DFT results

HSE06 predicts that a neutral Ru vacancy in RuNiGe4 (space group Fmmm) (24-atom cell, from the pure elements) (remark: doubtful: it includes the strain energy of another functional's geometry) has a defect formation energy of 1.93 eV.
r2SCAN gives a neutral interstitial hydrogen atom (Hᵢ) in ordered Hf₀.₅Ti₁.₅C (space group P6₃/mmc) (48-atom cell, from the pure elements) a defect formation energy of -0.72 eV.
PBEsol predicts that a neutral arsenic vacancy (V_{As}) in Ba₂HgAsSb (space group P-1) (30-atom cell, from the pure elements) has a defect formation energy of 1.41 eV.
r2SCAN gives a neutral germanium vacancy (V_{Ge}) in Pd₃Ge (space group I4/mcm) (32-atom cell, Ge-rich) a defect formation energy of 2.67 eV.